Computed values

At the MS2 level, yttrium tantalate (YTaO4) in No. 115 shows a harmonic mean of the directional hole effective masses of 1.380 m_e. At the PBEsol level, F6PbSnTl2 in No. 123 shows a harmonic mean of the directional hole effective masses of 0.243 m_e. At the PBEsol level, ClCsCuI in No. 123 (remark: doubtful) shows a harmonic mean of the directional hole effective masses of 0.748 m_e. At the GLLB-SC level, a sheet of ordered GeS1.5Se0.5 shows a harmonic mean of the directional hole effective masses of 0.370 m_e. At the PBEsol level, Al3As4Ga5P4 in No. 160 ((10-10) biaxial strain, ε = +2%) shows a harmonic mean of the directional hole effective masses of 0.178 m_e, an E_strain of 8.049 meV atom⁻¹ and a mean in-plane stress σ∥ (positive = tensile) of 3.018 GPa. According to PBEsol, tantala (Ta2O5) in No. 55 (strained +2.25% in shear between [010] and [100]) (remark: doubtful) has a harmonic mean of the directional hole effective masses of 5.774 m_e. According to PBE+D3(BJ), ordered MoS0.5Se1.5 in No. 164 (+1.5% (0001) biaxial strain, out-of-plane dimension fixed) has a harmonic mean of the directional hole effective masses of 0.845 m_e, an E_strain of 5.857 meV atom⁻¹ and a mean in-plane stress σ∥ (positive = tensile) of 3.375 GPa. At the PBE level, C5PbSi4 in No. 160 shows a harmonic mean of the directional hole effective masses of 0.608 m_e.